{"formula": "beta-silicon carbide", "case": "N in an interstitial position (N_i), 3C polytype, charge 0, spin 1/2, about C2v symmetry, nucleus: Si with 1 N at 1.70 Å and 3 C at 1.85 to 1.90 Å, 2.52 Å from the atom with the most spin, mean of 2 alike", "xc": "PBEsol on HSE06 geometries", "N↑ − N↓ in the atom's Voronoi cell [electrons]": 0.023}
{"formula": "zinc-blende GaP", "sg": "F-43m", "case": "vacancy of P, charge +2, spin 1/2, about C3v symmetry, nucleus: Ga with 3 P at 2.31 Å, 4.32 Å from the atom with the most spin", "xc": "DD-PBE0 on HSE06 geometries", "remark": "this charge is never the stable one", "N↑ − N↓ in the atom's Voronoi cell [electrons]": 0.142}
{"formula": "monoclinic HfO2", "sg": "P21/c", "case": "F on O's site, charge 0, spin 1/2, on the O site with 3 Hf at a mean 2.08 Å, about C1 symmetry, nucleus: Hf with 7 O at 2.04 to 2.26 Å, 5.66 Å from the atom with the most spin", "xc": "r2SCAN on HSE06 geometries", "N↑ − N↓ in the atom's Voronoi cell [electrons]": 0.012}
{"formula": "β-silicon nitride", "sg": "P6_3/m", "case": "Mg incorporated on the Si sublattice (MgSi), charge 0, spin 1, about Cs symmetry, nucleus: Si with 4 N at 1.72 to 1.74 Å, 1.74 Å from the atom with the most spin", "xc": "hybrid DFT (HSE06)", "N↑ − N↓ in the atom's Voronoi cell [electrons]": 0.001, "spin-up minus spin-down s occupation in the atom's PAW sphere [electrons]": -0.003, "p-orbital spin population in the atom's PAW sphere [electrons]": -0.007, "atomic d spin population ρd (PAW sphere) [electrons]": 0.006}
{"formula": "Si (silicon)", "case": "As-N pair (As_Si–N_i), charge +1, spin 1/2, about C1 symmetry, nucleus: Si with 1 N at 1.74 Å and 3 Si at 2.29 to 2.63 Å, with the most spin", "xc": "PBEsol on HSE06 geometries", "remark": "this charge is never the stable one", "N↑ − N↓ in the atom's Voronoi cell [electrons]": 0.291}
{"formula": "α-quartz silica", "sg": "P3_221", "case": "Ag in an interstitial position (Ag_i), charge +2, spin 1/2, about C2 symmetry, nucleus: Si with 4 O at 1.59 to 1.66 Å, 3.36 Å from the atom with the most spin, mean of 2 alike", "xc": "DD-PBE0 on HSE06 geometries", "N↑ − N↓ in the atom's Voronoi cell [electrons]": 0.000}
{"formula": "Si2N2O", "sg": "Cmc21", "case": "vacancy of N next to a vacancy of Si, charge 0, spin 1/2, about C1 symmetry, nucleus: Si with 2 O at 1.64 to 1.66 Å and 2 N at 1.76 to 1.80 Å, part of the defect, 3.3 Å from the atom with the most spin", "xc": "DD-PBE0 on HSE06 geometries", "N↑ − N↓ in the atom's Voronoi cell [electrons]": -0.001}
{"formula": "zinc-blende SiGe", "sg": "F-43m", "case": "interstitial B, an ordered alloy, charge 0, spin 1/2, about Cs symmetry, nucleus: Si with 4 Ge at 2.40 to 2.46 Å, 5.85 Å from the atom with the most spin", "xc": "DD-PBE0 on HSE06 geometries", "remark": "this charge is never the stable one", "N↑ − N↓ in the atom's Voronoi cell [electrons]": 0.038}
{"formula": "InGaZnO4 (IGZO)", "sg": "P2/m", "case": "Ir incorporated on the Ga sublattice (IrGa), Ga and Zn ordered in rows, charge +3, spin 1/2, about Cs symmetry, nucleus: In with 6 O at 2.12 to 2.31 Å, 3.71 Å from the atom with the most spin, mean of 2 alike", "xc": "DD-PBE0 on HSE06 geometries", "N↑ − N↓ in the atom's Voronoi cell [electrons]": 0.001}
{"formula": "ZnO (zinc oxide)", "case": "Cu-vacancy pair (CuZn–VZn), charge -1, spin 1, about Cs symmetry, nucleus: Cu with 4 O at 1.82 to 1.93 Å, part of the defect and with the most spin", "xc": "PBEsol on HSE06 geometries", "N↑ − N↓ in the atom's Voronoi cell [electrons]": 0.778}
{"formula": "alpha-alumina", "sg": "R-3c", "case": "Fe incorporated on the Al sublattice (FeAl), charge -1, spin 2, about C1 symmetry, nucleus: Fe with 6 O at 1.95 to 2.16 Å, part of the defect and with the most spin", "xc": "hybrid DFT (HSE06)", "N↑ − N↓ in the atom's Voronoi cell [electrons]": 3.662, "spin-up minus spin-down s occupation in the atom's PAW sphere [electrons]": 0.015, "p-orbital spin population in the atom's PAW sphere [electrons]": 0.023, "atomic d spin population ρd (PAW sphere) [electrons]": 3.597}
{"formula": "ZrSiO4 (zirconium silicate)", "sg": "I4_1/amd", "case": "Si vacancy (VSi), charge -3, spin 1/2, about Cs symmetry, nucleus: Zr with 8 O at 1.91 to 2.37 Å, 4.52 Å from the atom with the most spin", "xc": "r2SCAN on HSE06 geometries", "remark": "this charge is never the stable one", "N↑ − N↓ in the atom's Voronoi cell [electrons]": 0.002}
{"formula": "HfSiO4 (hafnium silicate)", "sg": "I4_1/amd", "case": "Si vacancy (VSi), charge -2, spin 1, about C2 symmetry, nucleus: Hf with 8 O at 1.98 to 2.42 Å, 2.13 Å from the atom with the most spin, mean of 2 alike", "xc": "DD-PBE0 on HSE06 geometries", "remark": "this charge is never the stable one", "N↑ − N↓ in the atom's Voronoi cell [electrons]": -0.006}
{"formula": "rutile tin dioxide", "sg": "P4_2/mnm", "case": "Ga incorporated on the Sn sublattice (GaSn), charge 0, spin 1/2, about C2v symmetry, nucleus: Sn with 6 O at 2.05 to 2.09 Å, 4.75 Å from the atom with the most spin", "xc": "hybrid DFT (HSE06)", "N↑ − N↓ in the atom's Voronoi cell [electrons]": -0.001}
{"formula": "AlN (aluminum nitride)", "case": "O-H pair (O_N–H_i), charge +1, spin 1/2, about Cs symmetry, nucleus: Al with 4 N at 1.88 to 1.90 Å, 3.96 Å from the atom with the most spin, mean of 2 alike", "xc": "PBEsol on HSE06 geometries", "remark": "this charge is never the stable one", "N↑ − N↓ in the atom's Voronoi cell [electrons]": 0.015}